Calculated properties

Within GW (G₀W₀@HSE06), chalcopyrite ZnGeAs2 (space group I-42d) (+3.6% biaxial strain in the (110) plane, other dimensions held) is found to have a theoretical smallest valence-to-conduction band gap at the same k-point of 0.711 eV. In the lab, unstrained ZnGeAs2 (chalcopyrite, I-42d) shows a band gap of 1.15 eV (300 K). Within DFT-LDA, B8 BaO (initial symmetry P63/mmc) is found to have a theoretical smallest valence-to-conduction band gap at the same k-point of 2.369 eV. In the lab, BaO (NaCl type, Fm-3m) shows a smallest direct gap of 3.98 eV (single crystal, 2 K, direct gap at X point). Within HSE06+D3(BJ), AsSeBr (space group P2_1/m) is found to have a theoretical smallest valence-to-conduction band gap at the same k-point of 1.589 eV, an orientationally averaged effective hole mass (harmonic average) of 1.042 m0, a shear modulus (VRH average) of 12.64 GPa, a Hill-averaged Young's modulus of 32.64 GPa and a Poisson's ratio (Voigt–Reuss–Hill average) of 0.291. Sc3InN4 (space group Pm-3m) (uniaxially strained by -3% along [111]) was studied in HSE06 hybrid DFT, where its theoretical smallest valence-to-conduction band gap at the same k-point equals 1.572 eV. Within evGW0@r²SCAN, SiGe (space group Imm2) (-1.6% biaxial strain parallel to (001)) is found to have a theoretical smallest valence-to-conduction band gap at the same k-point of 0.948 eV. In4PSb3 (space group P-4m2) was studied in HSE12s, where its theoretical smallest valence-to-conduction band gap at the same k-point equals 0.346 eV. Within r2SCAN meta-GGA, AgSn2P3 (space group Cc) (remark: doubtful: the gap is so narrow that the bands may be crossed or inverted) is found to have a theoretical smallest valence-to-conduction band gap at the same k-point of 0.102 eV. CaY2TiO6 (space group R3) (cell parameters taken from CaIn2TiO6) was studied in HSE06 hybrid DFT, where its theoretical smallest valence-to-conduction band gap at the same k-point equals 5.505 eV.